| crystal | space group | theory | result |
|---|---|---|---|
| Na14Al4O13 | P21/c, No. 14 | r²SCAN | hole effective mass at 2° from the normal to the ab plane 5.6 m_e; mh* (2° from a) 22 m_e |
| Ac6UO12 | R-3, No. 148 | r²SCAN | m* of holes parallel to the (001) plane 4.8 m_e; effective mass of holes in the c direction 20 m_e |
| Co6OF11 | P1, No. 1 | r²SCAN+U | mh* (16° from b*) 20 m_e; mh* (16° from a) 28 m_e |
| Sc(SO4)(OH) | C2/c, No. 15 | r²SCAN | hole mass 5° off [10−1] 2.8 m_e; hole mass 5° off [101] 6.2 m_e; mh* along b 8.7 m_e |
| C5H9Br4FeN2 | P21, No. 4 | r²SCAN+rVV10 | effective mass of holes in the c direction 1.9 m_e |
| LaCoIrO6 | P312, No. 149 | r²SCAN+U | m* of holes parallel to the (001) plane 14 m_e; effective mass of holes in the c direction 7.7 m_e |
| KIn3Cr2O8(OH)6 | R-3m | r²SCAN | m* of holes parallel to the (001) plane 0.84 m_e; effective mass of holes in the c direction 24 m_e |
| Pb2MnO4 | P-421c | r²SCAN+U | m* of holes parallel to the (001) plane 23 m_e; effective mass of holes in the c direction 2.7 m_e |
| USe2Br2 | P-1, No. 2 | r²SCAN+rVV10 | mh* (4° from a) 37 m_e |
| CdAlBO4 | I-4, No. 82 | r²SCAN | m* of holes parallel to the (001) plane 4.3 m_e; effective mass of holes in the c direction 3.3 m_e |
| CaPuO2Br | P21/m, No. 11 | r²SCAN | mh* along b 12 m_e |
| Ca2YBiO6 | R3, No. 146 | r²SCAN | m* of holes parallel to the (001) plane 7.1 m_e; effective mass of holes in the c direction 8.0 m_e |
| CsNaSeCl6 | P312 | r²SCAN+rVV10 | m* of holes parallel to the (001) plane 22 m_e; effective mass of holes in the c direction 7.7 m_e |
| RbLiInF5 | C2/c, No. 15 | r²SCAN | mh at 10° to the (100) plane normal 5.5 m_e |
| BaTbNpO6 | P-31c, No. 163 | r²SCAN | m* of holes parallel to the (001) plane 8.2 m_e; effective mass of holes in the c direction 2.8 m_e |
| PbAsO2Cl | P212121 | r²SCAN | effective mass of holes in the c direction 3.9 m_e; hole eff. mass (a direction) 6.3 m_e; mh* along b 7.8 m_e |